Calculated properties

According to the study of a defect (r2SCAN, along one configuration coordinate), vanadium on the aluminum site in wurtzite AlN has a defect emission linewidth (FWHM) at room temperature of 0.64 eV and a HR factor of the defect of 8.2.

According to the study of a defect (r2SCAN, along one configuration coordinate), Zn on Ga's site in GaGeO3 (space group P-31m) has a defect emission linewidth (FWHM) at room temperature of 0.52 eV and a HR factor of the defect of 7.6.

At the the study of a defect (r2SCAN+rVV10, along one configuration coordinate) level, cobalt on the gallium site (CoGa) in Ga7Te10 (space group #155) shows a defect emission linewidth (FWHM) at room temperature of 0.40 eV and a HR factor of the defect of 62.2.

At the the study of a defect (r2SCAN, along one configuration coordinate) level, copper on the gallium site (CuGa) in GaAl3P4 (space group #215) shows a defect emission linewidth (FWHM) at room temperature of 0.24 eV and a HR factor of the defect of 4.8.